Calculated properties

DFT-PBEsol predicts that ZnSnPAs (space group I212121) has an a of 5.710 Å, a unit-cell parameter b of 5.738 Å, a lattice parameter c of 11.52 Å, a mass per unit volume of 5.104 g/cm3, an average distance from each atom to its closest neighbor of 2.428 Å and a shortest bond length from As to its first coordination sphere of 2.448 Å.